First-principles data

At the one-shot HSE06 on r2SCAN+rVV10 orbitals and geometries level, a c-ZrO2 (111) slab in vacuum (Fm-3m, 5 cation layers) (at +3% biaxial strain, bare, held to its symmetry) (remark: not checked against measurements; keeps its phase only while its symmetry is held; the k-mesh can miss a band edge) shows an electron affinity (from the bulk band edge, mean of both faces) of 2.60 eV.
According to r2SCAN+rVV10, a freestanding (110)-oriented monoclinic Hf0.5Zr0.5O2 (P21/c) thin film with a thickness of 8 cation layers (Hf and Zr in alternate planes, with 1 NH3 taken up on each face per 38 Å² cell) (remark: not checked against measurements; the lowest empty level may be a vacuum state; sensitive to the arrangement of H; the k-mesh can miss a band edge) has an electron affinity (face with the higher vacuum level) of 0.74 eV, an electron affinity (face with the lower vacuum level) of 0.57 eV and a calculated band gap (counting any surface states) of 4.08 eV.